Calculated properties

compound	space group	case	functional	remark	result
iron sesquisulfide (Fe₂S₃)	C2/m	-	DFT-PBEsol	-	average DOS within approximately ±0.2 eV of the Fermi level 0.862 states/eV per atom; spin polarization near the Fermi level -39.77 %; maximum spin magnetic moment on a single atom 2.679 μB
TiSnSSe₃	Cm	-	DFT-HSE06	-	average DOS within approximately ±0.2 eV of the Fermi level 0.131 states/eV per atom
Ba₂CdPb₇	P4̄m2	in the Ba₂CdIn₇ lattice	DFT-r2SCAN	-	average DOS within approximately ±0.2 eV of the Fermi level 0.366 states/eV per atom
CaNi₂AlIn	I4̄m2	-	DFT-r2SCAN	-	average DOS within approximately ±0.2 eV of the Fermi level 0.571 states/eV per atom
CaGdSeS	P4mm	-	HISS	not the ground state	average DOS within approximately ±0.2 eV of the Fermi level 0.241 states/eV per atom; spin polarization near the Fermi level 10.23 %; maximum spin magnetic moment on a single atom 7.112 μB
LaNiBi₂	P4/nmm	-	MS2	-	average DOS within approximately ±0.2 eV of the Fermi level 0.643 states/eV per atom
Ti₂AlC MAX phase	-	+4.5% biaxial (101̄0) strain at constant perpendicular cell length	optPBE-vdW	-	average DOS within approximately ±0.2 eV of the Fermi level 0.377 states/eV per atom; E(ε) − E(0) 53.19 meV per atom; average in-plane stress (tensile positive) 12.07 GPa
ZrSc2Pt3Hg3	Amm2	on the lattice of ZrSc2Pt3Zn3	DFT-PBEsol	-	average DOS within approximately ±0.2 eV of the Fermi level 0.663 states/eV per atom
Ru₂AgCu₅	P3m1	uniaxial [0001] strain of +3%	LAK	-	average DOS within approximately ±0.2 eV of the Fermi level 0.722 states/eV per atom; E(ε) − E(0) 6.030 meV per atom; stress along the uniaxial loading direction (positive for tension) 5.208 GPa
AgPd₂Zn	P4/mmm	P4/mmm starting geometry	rMS-RPBEl	-	average DOS within approximately ±0.2 eV of the Fermi level 0.249 states/eV per atom; E − E(Fm3̄m) -52.37 meV per atom
Ta₂SiSeTe	P3m1	uniaxial [11̄00] strain of +2%	DFT (LDA)	-	average DOS within approximately ±0.2 eV of the Fermi level 0.283 states/eV per atom
Ti₄IrZn₃	Pmmm	-	optB88-vdW	-	average DOS within approximately ±0.2 eV of the Fermi level 0.864 states/eV per atom
PdNiPtSi₂	Pmc2₁	-1.2% biaxial strain parallel to (100)	rMS-RPBEl	-	average DOS within approximately ±0.2 eV of the Fermi level 0.139 states/eV per atom
CrRu₃	Imm2	-	WC	-	average DOS within approximately ±0.2 eV of the Fermi level 1.000 states/eV per atom; average vF 4.047 10⁵ m/s
PtPdGe₂	Pmn2₁	+1.5% biaxial strain parallel to (001)	LAK	-	average DOS within approximately ±0.2 eV of the Fermi level 0.238 states/eV per atom
Mg2LiCd3Cu2	C222	-	DFT-PBEsol	-	average DOS within approximately ±0.2 eV of the Fermi level 0.237 states/eV per atom